- Sn3BaO4 (space group P-62c): r2SCAN+rVV10 computed smallest direct gap 2.120 eV
- Zn4SbP3I4 (space group Cm): HSE06+D3(BJ) computed smallest direct gap 0.605 eV